r2SCAN meta-GGA run on ErNiGeSi2 in Cmmm, no. 65, (101)-oriented surface, no spin finished: WF = 4.0 eV
r2SCAN meta-GGA run on Ga2Hf5N3 in R-3m, no. 166, (01-18)-oriented surface finished: surface energy = 1.9 J/m2
r2SCANh run on FeGa7Al24N32 in Cm, no. 8 (remark: the magnetic order is undecided) finished: total magnetic moment per atom = 0.1 μB per atom
r2SCAN+U run on SrV10O15 in Cmce, no. 64, neutral point defect v_V finished: change in net magnetic moment per vacancy = 1 μ_B
r2SCAN meta-GGA run on PrCo2Ge2 in I4/mmm, no. 139, (105)-oriented surface finished: WF = 3.5 eV
HSE06 hybrid DFT run on SmZnPO in R-3m, no. 166 (remark: 4f levels left out) finished: calculated direct band gap = 2.19 eV, calculated E_gap with SO coupling = 1.99 eV
r2SCAN meta-GGA run on stannite CZGSe, (111)-oriented surface finished: surface energy = 0.5 J/m2
r2SCAN meta-GGA run on bridgmanite (MgSiO3) in Pnma finished: total magnetic moment per atom = 0.0 μB per atom